The point defect Ir<sub>Si</sub> in beta-Si<sub>3</sub>N<sub>4</sub> (using elemental reference phases for the atomic chemical potentials) was studied in HSE06 (remark: an unsure finite-size correction; a hybrid suits this metal reservoir poorly; not checked against measurements), where its formation energy in the -5 charge state with the Fermi level at the valence band maximum equals 27.90 eV.
The point defect Ge<sub>C</sub> in Si<sub>2</sub>CN<sub>4</sub> (Aea2) (μ_Ge − μ_Ge(elemental) = -0.37 eV, μ_C − μ_C(elemental) = 0 eV) was studied in r²SCAN with HSE06 band edges (remark: the host itself is unstable; the chemical potentials are unsure; not converged with the cell's size; not checked against measurements), where its formation energy in the 0 charge state with the Fermi level at the valence band maximum equals 3.64 eV, its formation energy in the -1 charge state with the Fermi level at the valence band maximum equals 6.43 eV, its formation energy in the -2 charge state with the Fermi level at the valence band maximum equals 10.44 eV and its energy of defect formation with the Fermi level at the gap centre equals 3.54 eV.
Within r²SCAN+rVV10 with HSE06 band edges, the point defect Ge<sub>As</sub> in alpha-As<sub>2</sub>Se<sub>3</sub> (Wyckoff site 4e with 3 Se neighbors at an average distance of 2.42 Å, under the growth conditions most favorable to the defect, Δμ_Ge = -0.44 eV and Δμ_As = 0 eV relative to the elemental phases) (remark: not checked against measurements) is found to have a formation energy in the +1 charge state with the Fermi level at the valence band maximum of 0.17 eV, a formation energy in the 0 charge state with the Fermi level at the valence band maximum of 0.89 eV, a formation energy in the -1 charge state with the Fermi level at the valence band maximum of 1.65 eV and an energy of defect formation with the Fermi level at the gap centre of 0.65 eV.
The point defect P<sub>O</sub> in corundum (Al<sub>2</sub>O<sub>3</sub>) (using elemental reference phases for the atomic chemical potentials) was studied in HSE06 (remark: an unsure finite-size correction; not checked against measurements), where its formation energy in the +7 charge state with the Fermi level at the valence band maximum equals -6.57 eV.
The point defect Ti<sub>Ge</sub> in α-quartz GeO<sub>2</sub> (P3<sub>1</sub>21) (under the most favourable growth conditions for the dopant, Δμ_Ti = -4.72 eV and Δμ_Ge = 0 eV relative to the elemental phases) was studied in r²SCAN with HSE06 band edges (remark: the defect may not keep this charge in a larger cell; an unsure finite-size correction; not checked against measurements), where its formation energy in the +4 charge state with the Fermi level at the valence band maximum equals -1.07 eV.
Ge on Al's site in AlSb (F-43m) (in the growth that favours it most, with chemical potentials relative to the elements of 0 eV for Ge and -0.48 eV for Al) was studied in r²SCAN+rVV10 with HSE06 band edges (remark: not checked against measurements), where its formation energy in the +1 charge state with the Fermi level at the valence band maximum equals -0.17 eV and its formation energy in the -1 charge state with the Fermi level at the valence band maximum equals 2.62 eV.
Within r²SCAN with HSE06 band edges, the point defect Co<sub>i</sub> in alpha-GaN (at the chemical-potential limit giving the lowest formation energy, Δμ(Co) = -0.12 eV (elemental reference)) (remark: a lower state may be missing; an unsure finite-size correction; not checked against measurements) is found to have a formation energy in the +3 charge state with the Fermi level at the valence band maximum of 1.75 eV.
Within r²SCAN with HSE06 band edges + a hydrogenic model with r²SCAN's band mass, the point defect Li<sub>i</sub> in zinc blende Ge<sub>0.5</sub>Si<sub>0.5</sub> (at the chemical-potential limit giving the lowest formation energy, Δμ(Li) = -0.6 eV (elemental reference)) (remark: a lower state may be missing; not checked against measurements) is found to have a formation energy in the 0 charge state with the Fermi level at the valence band maximum of 1.21 eV.